Computed values

* *N2H4 → *NH2NH + *H over Ru(10-15): harmonic transition-state theory on optB88-vdW//rev-vdW-DF2 (remark: the same calculation in rev-vdW-DF2 missed its lab check on barriers) log10 of the forward rate constant in s⁻¹ (200 °C) 7.6, log10 of the forward rate constant in s⁻¹ (300 °C) 8.6, log10 of the forward rate constant in s⁻¹ (400 °C) 9.3, log10 of the backward rate constant in s⁻¹ (300 °C, per site at unit coverages) 3.5, log10 of the reaction probability per collision from the gas (300 °C) 0.0
* the reaction CH2CHO* + O* → CH2CO* + OH* on Ir(111): harmonic transition-state theory on optB88-vdW//rev-vdW-DF2 (remark: the same calculation in rev-vdW-DF2 missed its lab check on barriers; a lower path, on which other bonds change too, may exist) log10 of the forward rate constant in s⁻¹ (200 °C, per site at unit coverages) -0.9, log10 of the forward rate constant in s⁻¹ (300 °C, per site at unit coverages) 1.5, log10 of the forward rate constant in s⁻¹ (400 °C, per site at unit coverages) 3.3, log10 of the backward rate constant in s⁻¹ (300 °C, per site at unit coverages) 1.1